Simulation summary

BaSrSiO4 (P2_1/m); r2SCAN meta-GGA; average partial charge on barium by Bader partitioning: 1.63 e; average partial charge on strontium by Bader partitioning: 1.61 e; average partial charge on silicon by Bader partitioning: 3.28 e; average partial charge on oxygen by Bader partitioning: -1.63 e
LiZr2(PO4)3 (R-3c); r2SCAN meta-GGA; calculated minimum direct band gap: 4.92 eV
europium yttrium sulfide (Eu2Y3S6) (C2/m); r2SCAN meta-GGA; volume: 24.9 Å3/atom
intermetallic Y8GaSn2 (C2/m); r2SCAN meta-GGA; calculated energy gap including spin-orbit interaction: 0.00 eV